DFT results

Formula  Symmetry  System  Functional  Result
Li3Ba4H10  I4/mmm  -  r²SCAN, for the best-conducting or the mean polarisation  photon energy at which transitions between bands give an ε2 of 1 for the best-conducting or the mean polarisation 0.93 eV
cubic CaNdB12  Fm-3m, No. 225  -  r²SCAN, for the best-conducting or the mean polarisation  photon energy at which transitions between bands give an ε2 of 1 for the best-conducting or the mean polarisation 0.43 eV; energy of the lowest plasmon for the best-conducting or the mean polarisation 1.58 eV
cubic ZnIn5O8  F-43m, No. 216  -  r²SCAN, for the best-conducting or the mean polarisation  photon energy at which transitions between bands give an ε2 of 1 for the best-conducting or the mean polarisation 0.48 eV; energy of the lowest plasmon for the best-conducting or the mean polarisation 1.66 eV
rhombohedral InSbS2  R-3m, No. 166  -  r²SCAN+rVV10, for the best-conducting or the mean polarisation  photon energy at which transitions between bands give an ε2 of 1 for the best-conducting or the mean polarisation 1.13 eV
SnSbSe3  R3m  wavelength: 633, thickness: 10  r²SCAN+rVV10, for the best-conducting or the mean polarisation  photon energy at which transitions between bands give an ε2 of 1 for the best-conducting or the mean polarisation 0.38 eV
tetragonal Ba2Nb5O9  P4/mmm, No. 123  -  r²SCAN, for the best-conducting or the mean polarisation  photon energy at which transitions between bands give an ε2 of 1 for the best-conducting or the mean polarisation 0.57 eV
La3P2Te  P-3m1  -  r²SCAN, for the best-conducting or the mean polarisation  photon energy at which transitions between bands give an ε2 of 1 for the best-conducting or the mean polarisation 0.45 eV; energy of the lowest plasmon for the best-conducting or the mean polarisation 1.20 eV
rhombohedral La2CCl  R-3m, No. 166  -  r²SCAN, for the best-conducting or the mean polarisation  photon energy at which transitions between bands give an ε2 of 1 for the best-conducting or the mean polarisation 0.40 eV
Ba2NbVO6  I4/mmm  -  r²SCAN, for the best-conducting or the mean polarisation  photon energy at which transitions between bands give an ε2 of 1 for the best-conducting or the mean polarisation 1.92 eV
orthorhombic Sr2PtAs2  Immm, No. 71  -  r²SCAN, for the best-conducting or the mean polarisation  photon energy at which transitions between bands give an ε2 of 1 for the best-conducting or the mean polarisation 0.99 eV
monoclinic IrWO6  P2_1/c, No. 14  -  r²SCAN, for the best-conducting or the mean polarisation  photon energy at which transitions between bands give an ε2 of 1 for the best-conducting or the mean polarisation 0.33 eV
hexagonal CaIn2Sb2  P6_3/mmc, No. 194  -  r²SCAN+rVV10, for the best-conducting or the mean polarisation  photon energy at which transitions between bands give an ε2 of 1 for the best-conducting or the mean polarisation 1.06 eV
1T-titanium(IV) selenide  -  -  r²SCAN+D4, for the best-conducting or the mean polarisation  photon energy at which transitions between bands give an ε2 of 1 for the best-conducting or the mean polarisation 0.38 eV
Heusler Cu2HfAl  Fm-3m, No. 225  -  r²SCAN, for the best-conducting or the mean polarisation  photon energy at which transitions between bands give an ε2 of 1 for the best-conducting or the mean polarisation 0.48 eV
tetragonal Li4ReO5  I4/m, No. 87  -  r²SCAN, for the best-conducting or the mean polarisation  photon energy at which transitions between bands give an ε2 of 1 for the best-conducting or the mean polarisation 0.87 eV; energy of the lowest plasmon for the best-conducting or the mean polarisation 1.85 eV
tetragonal La4Al3O10  I4/mmm, No. 139  -  r²SCAN, for the best-conducting or the mean polarisation  photon energy at which transitions between bands give an ε2 of 1 for the best-conducting or the mean polarisation 0.78 eV; energy of the lowest plasmon for the best-conducting or the mean polarisation 0.71 eV